DFT results

Q: What does r²SCAN+U give for Li4FeW2SbO12 in P1?
A: The mean Bader basin volume (Li) is 3.0 Å³, the mean Bader basin volume (Fe) is 7.5 Å³, the mean Bader basin volume (W) is 8.5 Å³, the mean Bader basin volume (Sb) is 8.7 Å³ and the mean Bader basin volume (O) is 13.0 Å³.